Calculated properties

1. lithium manganese scandium selenide (Li2MnScSe4) [No. 10]: DFT (r2SCAN) cell volume per atom 20 Å³ per atom
2. sodium lithium calcium chloride (NaLiCaCl4) [No. 74]: r²SCAN+rVV10 Vzz(Na) 0.30 ×10²¹ V/m², asymmetry parameter η of the Na EFG tensor 0.91, size of the Na NMR quadrupolar coupling CQ 0.760 MHz, highest Na NQR frequency 0.429 MHz, Vzz(Li) -0.045 ×10²¹ V/m², asymmetry parameter η of the Li EFG tensor 0.74
3. lanthanum iridium palladium boride (La2Ir3Pd2B4) [No. 69]: DFT (r2SCAN) average Bader volume per La atom 19.8 Å³, average Bader volume per Ir atom 18.9 Å³, average Bader volume per Pd atom 15.9 Å³, average Bader volume per B atom 8.4 Å³
4. niobium aluminum carbide (Nb4AlC2) [No. 63]: DFT (r2SCAN) real permittivity ε′ at 633 nm 3.8, ε″(633 nm) 22
5. AgZnAsO4 [No. 82]: hybrid DFT (HSE06) theoretical band-gap energy 2.8 eV
6. PtAg5 intermetallic [No. 189]: DFT (r2SCAN) elastic modulus c11 176 GPa, elastic modulus c12 107 GPa, elastic modulus c13 86.2 GPa, elastic modulus c33 202 GPa, elastic modulus c44 28.7 GPa
7. cesium copper aluminum fluoride (CsCuAlF6) [No. 74]: r²SCAN+U distance to the convex hull 0.0 meV atom⁻¹, density 4.35 g cm⁻³
8. silver gold telluride (Ag3AuTe2) [No. 214]: DFT (r2SCAN) ratio of bulk modulus to shear modulus 3.99, longitudinal wave velocity 2.62 km/s, sound velocity vT (shear mode) 1.13 km/s, Debye-averaged speed of sound 1.28 km/s, θ_Debye 133 K, minimum lattice thermal conductivity κ_min 0.33 W m-1 K-1